Computed values

crystal & symmetry & system & theory & result \\
\hline
CdI2-type hafnium disulfide & - & uniaxially strained by +2% along [1-100] & LDA & directional harmonic mean hole mass ⟨1/m$_{h}$*⟩⁻¹ 0.629 m0 \\
calcite calcium carbonate & R-3c, #167 & biaxial ε$_{∥}$ = +1.6%, (0001) plane & r2SCAN+D4 & m$_{e}$* 1.72 m0 \\